First-principles data

At the PBEsol level, Cu<sub>2</sub>HgBrCl<sub>2</sub>I (P1) (-0.8% (001) biaxial strain) shows a lowest ω<sub>opt</sub>(Γ) (< 0 if imaginary) of 28.98 cm-1.
At the PBEsol level, ordered In<sub>0.375</sub>Ga<sub>0.625</sub>P<sub>0.25</sub>As<sub>0.75</sub> (R3m) (sheared by +2.4% between the [1-100] and [0001] axes) shows an E<sub>strain</sub> of 1.308 meV atom⁻¹ and a shear stress σ<sub>s</sub> of 0.723 GPa.
At the vdW-DF-cx level, Sc3Ir2Ag (Cmmm) shows a density of states N(E) averaged over approximately E<sub>F</sub> ± 0.2 eV of 0.531 states/eV per atom.
According to LDA, InGa2N2As (Imm2) (+1.5% biaxial strain in the (001) plane) has a density of states N(E) averaged over approximately E<sub>F</sub> ± 0.2 eV of 0.118 states/eV per atom, an E<sub>strain</sub> of 3.000 meV atom⁻¹ and an average in-plane stress (tensile positive) of 1.994 GPa.
According to sX-LDA, ordered Cd<sub>0.75</sub>Zn<sub>0.25</sub>S<sub>0.25</sub>Te<sub>0.75</sub> (R3m) has a calculated band gap of 0.80 eV.
At the PBEsol level, CaCdGe (P4/nmm) shows an enthalpy of formation of -0.49 eV atom⁻¹.
According to vdW-DF-cx, GaAl<sub>5</sub>N<sub>5</sub>P (P3m1) (+2% (0001) biaxial strain) has a density of states N(E) averaged over approximately E<sub>F</sub> ± 0.4 eV of 0.066 states/eV per atom.
According to WC, LuTiSi (P4/nmm) has a density of states N(E) averaged over approximately E<sub>F</sub> ± 0.2 eV of 0.902 states/eV per atom.